Simulation summary

At the TASK level, a near-interface O dangling bond back-bonded to two Hf for amorphous HfO2 on monolayer WSe2 (1.5 Å from interface 1 on the amorphous HfO2 side) (remark: one site in one model; shallow levels aren't counted; a metastable neutral radical may be missing) shows a charge state of lowest formation energy for EF from Ev to Ec of monolayer WSe2 of -1 e.